Crystal & Symmetry & Functional & Remark & top zone-centre optical mode [cm-1] \\
\hline
GaAlO₃ & Pna2₁ & r²SCAN & without LO-TO splitting & 858 \\